Within rVV10, C6H3Cl3 (C2/c) (-0.8% biaxial strain in the (001) plane) is found to have a hole effective mass m_h* harmonically averaged over directions of 1.788 m₀, an energy relative to the unstrained structure of 0.151 meV atom⁻¹ and an avg. in-plane stress (+ = tension) of -0.226 GPa.
Within r2SCAN meta-GGA, BaPd2Zn5 (Immm) is found to have a density of electronic states g(E) within roughly 0.2 eV on either side of the Fermi level of 0.431 states/eV per atom.
C8H6I2N2 (Pca2_1) was studied in r2SCAN+D3(BJ), where its atomic volume equals 13.2 A^3/atom.
phosphorus (R-3m) (P = 6 GPa) was studied in rVV10, where its theoretical direct gap E_g,dir equals 1.373 eV. As measured, P (black, Cmce) at ambient pressure has a band gap of 0.34 eV (298 K, thermal gap).